* CuV2O4 in Fd-3m: PET-OMat-S (machine-learned potential) (remark: not the ground state) volume 11.0 A^3/atom
* monoclinic Ag2N2C2SO in Pm: r2SCAN+D3(BJ) volume 16.4 A^3/atom